{"formula": "YLuSi2O7", "sg": "C2, #5", "xc": "MACE-MPA-0+D3(BJ) (machine-learned potential)", "G_Hill [GPa]": 63.53, "Young's modulus E in the Hill approximation [GPa]": 166.2, "Poisson's ratio (Hill)": 0.308, "longitudinal wave velocity of the polycrystalline aggregate [km s⁻¹]": 6.712, "speed of sound (shear waves, polycrystal) [km s⁻¹]": 3.536, "Θ_D (elastic) [K]": 502.7}